Computed values

4H-silicon carbide (No. 186), point defect Be_C, 4H, q = +4, C site (4 × Si at 1.89 Å) by r2SCAN meta-GGA => C Bader charge averaged over 2 atoms located 3.9 Å from the center of the defect -2.70 e